Crystal  Space group  Case  Method  Remark  Result
MnFe$_3$  P4/mmm, #123  biaxial ε$_∥$ = +1%, (110) plane  PBE  -  density of states within about 0.2 eV of the Fermi energy 1.127 states/eV per atom; mean Fermi speed 2.567 10⁵ m/s; spin polarization P close to the Fermi level 49.33 %; maximum local spin moment 2.165 μB; total energy per atom referenced to zero strain 1.594 meV/atom; mean biaxial stress (tension positive) 2.369 GPa
tistarite (Ti$_2$O$_3$)  -  under uniaxial strain of +0.5% in the [11-20] direction  PBE  doubtful  density of states within about 0.2 eV of the Fermi energy 0.410 states/eV per atom
MnNiP  P-62m, #189  biaxial ε$_∥$ = +0.8%, (0001) plane  PBE  -  density of states within about 0.2 eV of the Fermi energy 0.673 states/eV per atom; spin polarization P close to the Fermi level -56.89 %; maximum local spin moment 2.340 μB; total energy per atom referenced to zero strain 1.506 meV/atom; mean biaxial stress (tension positive) 2.237 GPa
Cu$_3$Ag$_3$Sn$_2$  Pmm2, #25  biaxial ε$_∥$ = -1%, (001) plane  PBEsol  -  density of states within about 0.2 eV of the Fermi energy 0.272 states/eV per atom; mean biaxial stress (tension positive) -1.228 GPa
rutile VO$_2$  -  biaxial ε$_∥$ = -0.5%, (001) plane  PBEsol  doubtful  density of states within about 0.2 eV of the Fermi energy 0.833 states/eV per atom; total energy per atom referenced to zero strain 0.812 meV/atom; mean biaxial stress (tension positive) -2.207 GPa
RuPtPdNi  Pmmm, #47  -  PBEsol  -  density of states within about 0.2 eV of the Fermi energy 1.510 states/eV per atom; mean Fermi speed 3.018 10⁵ m/s
Sn$_3$SiC$_2$  P3m1, #156  -  LDA  -  density of states within about 0.2 eV of the Fermi energy 0.323 states/eV per atom
Ca$_2$TiCrO$_6$  P4/mmm, #123  pressurized to 8 GPa  PBEsol  -  density of states within about 0.2 eV of the Fermi energy 0.288 states/eV per atom; spin polarization P close to the Fermi level 93.50 %; maximum local spin moment 1.737 μB
FePtNi$_6$  Fm-3m, #225  -  PBE  -  density of states within about 0.2 eV of the Fermi energy 1.186 states/eV per atom; spin polarization P close to the Fermi level -70.22 %; maximum local spin moment 3.081 μB
Heusler ScAg$_2$In  -  -  PBEsol  -  density of states within about 0.2 eV of the Fermi energy 0.410 states/eV per atom; mean Fermi speed 6.146 10⁵ m/s
CsCl-type RuSc  -  -  LDA  -  density of states within about 0.2 eV of the Fermi energy 0.852 states/eV per atom; mean Fermi speed 5.516 10⁵ m/s
TiCo$_2$Al  P4/mmm, #123  -  LDA  -  density of states within about 0.2 eV of the Fermi energy 0.653 states/eV per atom; mean Fermi speed 2.914 10⁵ m/s